DFT results

1. ordered Hf<sub>0.5</sub>Ti<sub>0.5</sub>S<sub>2</sub> [#12], 2D sheet, 3 layers: rVV10 (remark: doubtful: the cells may differ in a second way, such as a distortion that only some of them made, so their differences needn't come from the stated change) calculated smallest direct gap 0.420 eV
2. (010)-oriented Sr<sub>2</sub>SnO<sub>2</sub>S<sub>2</sub> surface [#12], 9.5 Å film: DFT-PBEsol electron affinity 2.07 eV
3. (11-20)-oriented Ti<sub>4</sub>CuAl<sub>3</sub> surface [#160], 7.1 Å film: DFT-r2SCAN mean distance to the nearest neighbour 2.654 Å, distance between the film's outermost nuclei 5.777 Å, shortest distance between two atoms 2.369 Å
4. La<sub>3</sub>Pt<sub>2</sub>Ge<sub>4</sub> [#12]: MS2 (remark: doubtful: it includes the strain energy of another functional's geometry) energy of formation -1.05 eV/atom
5. NaLuO2 [R-3m]: r2SCAN+D3(BJ) calculated band gap 4.35 eV
6. MgCd<sub>2</sub>Zn<sub>2</sub>O<sub>5</sub> [#8]: DFT-r2SCAN lattice constant a 5.859 Å, lattice constant b 16.80 Å, lattice constant c 3.335 Å
7. Mg<sub>2</sub>CdZnO<sub>4</sub> [#65]: DFT-PBEsol (remark: doubtful) static permittivity 17.5
8. ordered Hg<sub>0.8</sub>Zn<sub>0.2</sub>Se [#119], Ag<sub>Zn</sub> center, 1 in 5: DFT-r2SCAN calculated gap between filled and empty levels 0.000 eV
9. Fr2ThAt6 [Fm-3m], Se substituting for At, 1 in 24: DFT-r2SCAN substitution energy 1.93 eV
10. Ba<sub>2</sub>UNiO<sub>6</sub> [#225]: DFT-r2SCAN largest spin moment on one atom 1.611 μB
11. SnI<sub>2</sub>O<sub>6</sub>F<sub>2</sub>, P<sub>O</sub> center (site 1 of 3) in a sheet, 1 in 18: DFT-r2SCAN net spin moment of the cell 1 μB, largest spin moment on one atom 0.570 μB
12. FeCo<sub>5</sub> [#164]: DFT-r2SCAN density of states within about 0.2 eV of the Fermi level 0.821 states/eV per atom, spin polarisation near the Fermi level -66.98 %, largest spin moment on one atom 2.880 μB
13. ScVAu<sub>4</sub> [#123], Au<sub>Sc</sub><sup>×</sup> center, 24-atom cell: DFT-HSE06 density of states within about 0.4 eV of the Fermi level 0.355 states/eV per atom, spin polarisation near the Fermi level -3.00 %, net spin moment of the cell 10.5 μB, largest spin moment on one atom 2.505 μB
14. SrSn2Se3, (010) film, about 11 Å thick (on the ordered crystal's own axes): HSE12 calculated band gap 1.42 eV
15. Mn<sub>5</sub>Co<sub>2</sub> [#15]: MACE-MPA-0 (machine-learned potential) lowest optical phonon at the zone centre (negative if imaginary) 104.5 cm⁻¹
16. (100)-oriented SrLa<sub>2</sub>Sn<sub>2</sub> surface [#127], 13.5 Å film: DFT (LDA) (remark: doubtful: it includes the strain energy of another functional's geometry) surface energy 1.07 J/m2
17. Cu<sub>2</sub>GaAlTe<sub>4</sub> [#121], Zn<sub>Cu</sub> center, 1 in 8: DFT-r2SCAN (remark: doubtful) substitution energy -0.01 eV
18. Cr<sub>2</sub>Pd<sub>2</sub>C, (10-11) slab, about 7 Å thick (on the ordered crystal's own axes), with Fe for the outermost Cr: HSEsol density of states within about 0.2 eV of the Fermi level 0.377 states/eV per atom, spin polarisation near the Fermi level 15.29 %, largest spin moment on one atom 2.943 μB
19. (11-20)-oriented LaPd<sub>2</sub>Ga surface [#166], 8.8 Å film: DFT-r2SCAN mean distance to the nearest neighbour 2.677 Å, distance between the film's outermost nuclei 6.488 Å, shortest distance between two atoms 2.546 Å
20. (11-20)-oriented YFeGe<sub>2</sub> surface [#166], 8.0 Å film: PBEsol+DMFT (remark: not the ground state) largest lasting moment of a d shell in the paramagnet 1.943 μB, largest instantaneous moment of a d shell 2.365 μB, mass enhancement of the quasiparticles 3.261
21. Ti<sub>2</sub>Ni<sub>3</sub> [#63]: DFT-r2SCAN energy of formation -0.42 eV/atom
22. SiC [#136]: HSE12 hole mass (harmonic mean over directions) 0.515 m_e; vs expt.: SiC (6H, P63mc): hole mass 1 m_e (single overall value)
23. (100)-oriented CeRh<sub>2</sub>Ge<sub>2</sub> surface [#139], 8.2 Å film: DFT-PBEsol density of states within about 0.2 eV of the Fermi level 1.938 states/eV per atom, largest spin moment on one atom 0.706 μB
24. (100)-oriented FeIr<sub>2</sub> surface [#12], 4.7 Å film: DFT-r2SCAN (remark: not the ground state; doubtful) surface energy 2.86 J/m2
25. SrCa<sub>2</sub>YSe<sub>4</sub> [#10], V<sub>Ca</sub><sup>×</sup> center (site 2 of 2), 32-atom cell: DFT-HSE06 density of states within about 0.4 eV of the Fermi level 0.186 states/eV per atom
26. HfV<sub>8</sub>Mo<sub>2</sub>W [#156]: PET-OMat-S (machine-learned potential) elastic constant C44 58.31 GPa, highest zone-centre vibration of the computed cell 387.8 cm⁻¹, energy of mixing from HfV8W3 and HfV8Mo3 in the P3m1 structure -0.170 meV/atom, Poisson's ratio (Hill average) 0.349, longitudinal speed of sound in a polycrystal 5.507 km/s, transverse speed of sound in a polycrystal 2.650 km/s
27. YPd<sub>4</sub>Sb<sub>2</sub> [#136]: SevenNet-0 (machine-learned potential) shear modulus (Hill average) 25.12 GPa, Young's modulus (Hill average) 70.47 GPa, elastic constant C11 130.8 GPa, elastic constant C12 108.2 GPa, elastic constant C13 109.7 GPa, elastic constant C33 183.6 GPa
28. Rb3K2CuAsP [R3m]: GAM volume 34.4 Å³/atom
29. (001)-oriented MoRu<sub>6</sub>Al<sub>5</sub> surface [#71], 12.7 Å film: vdW-DF3-opt2 (remark: doubtful: it includes the strain energy of another functional's geometry) surface energy 2.54 J/m2
30. tetragonal URh2Ge2 (uranium rhodium germanide) [P4/nmm], (1 0 0) facet, 6.2 Å film: rVV10 (remark: not the ground state; doubtful: the cell's symmetry or starting geometry may have kept it from a lower structure) largest spin moment on one atom 2.244 μB
31. Pb2SnSeTe2 [P1], neutral Te vacancy (site 2 of 4), 24-atom cell, from the pure elements: DFT-r2SCAN (remark: doubtful: it includes the strain energy of another functional's geometry) defect formation energy 2.01 eV
32. CaYRh4Ge4 [Cmmm], Ir substituting for Rh, 1 in 12: DFT-HSE06 density of states within about 0.4 eV of the Fermi level 0.305 states/eV per atom